GaV2Ti2S8 (110) surface in Imm2, slab thickness = 4.8 Å by HSE06 -> calculated energy band gap 1.39 eV
Al3Ti2, (100)-oriented film, t_film ≈ 8 Å, surface ∥ parent {110}_cubic by r2SCAN -> calculated energy band gap 0.00 eV
HfSr2Te4 in Pbam by LDA -> calculated energy band gap 0.31 eV
BaPd2P4 in I4/mmm, (100) surface, 10.2 Å film by r2SCAN+rVV10 -> calculated energy band gap 0.00 eV
Sc2TiRu3Si3 in Amm2, (010) surface, 5.8 Å film by HSE12 -> calculated energy band gap 0.00 eV
GaIn2As2Sb in P-3m1 by HSE06 -> calculated energy band gap 0.00 eV
Ti3Cu2 in I4/mmm, (110) surface, 6.5 Å film by HISS -> calculated energy band gap 0.00 eV
Cu3Ag2, (101)-oriented film, thickness ≈ 8 Å by HSE06 -> calculated energy band gap 0.00 eV